First-principles data

With optB88-vdW//rev-vdW-DF2, we obtain for HCOOH* → CHOH* + O* on acac-precovered Rh(211) (1.7 acac/nm²) (1.78 nm² cell, acac: acetylacetonate) (remark: not checked against measurements) a ΔE of reaction with adsorbates at infinite separation of -0.20 eV.
Calculations on the reaction AlH2(N(CH3)3)* → AlH2* + N(CH3)3* on Al/Ru-terminated RuAl(110) with optB88-vdW//rev-vdW-DF2 (remark: this method puts whole depositions too far uphill) yield a ΔE of reaction with adsorbates at infinite separation of 0.42 eV.
Calculations on the elementary step Si$_{3}$H$_{8}$(ads) + Cl(ads) → SiH$_{3}$SiH$_{2}$SiH$_{2}$(ads) + HCl(ads) on NiSi(010) (Ni/Si termination, axes b < a < c) with r2SCAN+rVV10//rev-vdW-DF2 (remark: not checked against measurements; an adsorbate has partly split) yield a ΔE of reaction with adsorbates at infinite separation of 0.59 eV.
With r2SCAN+rVV10//rev-vdW-DF2, we obtain for the step in which adsorbed CH$_{3}$CH and adsorbed O react to give adsorbed CH$_{2}$CH and adsorbed OH on Ir(100) (remark: not checked against measurements) a ΔE of reaction with adsorbates at infinite separation of -0.68 eV.
With rev-vdW-DF2, we obtain for the reaction N$_{2}$O* → N$_{2}$* + O* on Ru(0001) precovered with 0.6 p-cymene per nm² (1.59 nm² cell, cymene: p-cymene) (remark: not checked against measurements) a ΔE of reaction with adsorbates at infinite separation of -2.83 eV.
With rev-vdW-DF2, we obtain for the reaction CO* → C* + O* on Al/Cu-terminated η2-CuAl(001) (axes b < c < a) (remark: not checked against measurements) a ΔE of reaction with adsorbates at infinite separation of -0.87 eV.
Calculations on the reaction O-AlBr2* + H2O → O-AlBr(OH)* + HBr (co-reactant's ligand exchange; following O-H* + AlBr3 → O-AlBr2* + HBr; the grafted Al is bonded to one O and one OH of the surface) on OH-terminated α-cristobalite SiO$_{2}$(101) with 4.9 OH nm⁻² as single silanols (cell area 1.63 nm²) with r2SCAN+rVV10 (remark: not checked against measurements) yield a final-state energy with the by-product desorbed, referenced to the isolated reactants of 0.55 eV and a net energy change from isolated reactants to isolated products at the most favorable site examined of 0.07 eV.
Calculations on the dissociation of Al(N(CH$_{3}$)$_{2}$)3Cl* into Al(N(CH$_{3}$)$_{2}$)2Cl* and N(CH$_{3}$)$_{2}$* on Al-terminated Ni$_{2}$Al$_{3}$(10$\bar{1}$1) with RPBE//rev-vdW-DF2 (remark: this method puts whole depositions too far uphill) yield a ΔE of reaction with adsorbates at infinite separation of -1.36 eV.
Calculations on the reaction Mo(N(CH3)2)4* + H* → Mo(N(CH3)2)3* + HN(CH3)2* on Si-terminated hexagonal MoSi2(10-11) with optB88-vdW//rev-vdW-DF2 (remark: this method puts whole depositions too far uphill) yield a ΔE of reaction with adsorbates at infinite separation of -1.12 eV.
With optB88-vdW//rev-vdW-DF2, we obtain for the reaction CO* → C* + O* on Si/Ti-terminated C54-TiSi2(131) (axes a < b < c) (remark: not checked against measurements; the surface itself rearranges) a ΔE of reaction with adsorbates at infinite separation of -1.20 eV.
Calculations on the elementary step cyclo[CH$_{2}$CH$_{2}$CHCHCH$_{2}$CHCHCH]* + O* -> cyclo[CCHCH$_{2}$CH$_{2}$CHCHCH$_{2}$CH]* + OH* on the Pt(111) surface with RPBE//rev-vdW-DF2 (remark: not checked against measurements) yield a ΔE of reaction with adsorbates at infinite separation of 0.05 eV.
With RPBE//rev-vdW-DF2, we obtain for the reaction Al(Me-amd)(CH3)* → Al(CH3)* + Me-amd* on Al-terminated NiAl(100) (Me-amd: N,N'-dimethylacetamidinate) (remark: this method puts whole depositions too far uphill) a ΔE of reaction with adsorbates at infinite separation of -0.46 eV.